[r²SCAN] KTlH2I4 [I422]: volume = 34.3 Å³/atom